First-principles data

Formula  Case  Functional  Reciprocal of the direction-averaged inverse hole effective mass [m_0]
SnSSe  free-standing 2D crystal  GLLB-SC  0.422